Calculated properties

Task: estimate the RPBE ΔSCF on r2SCAN+rVV10 geometries result for a surface W atom (bonded to 10 W, and to Cl and Si of the adsorbate; 0.1 Å above the adsorbate-free surface's top heavy atom) beside intact adsorbed SiH2Cl2 on clean W(110) (0.88 nm⁻² coverage) (remark: its lab check passed, but had no case like this; at best metastable, as a reacted form is lower).
Answer: W 4f7/2 binding energy (referenced to the Fermi level, calibrated to one measured line) 31.30 eV and W 4f7/2 relative binding energy (substrate line set to zero) -0.09 eV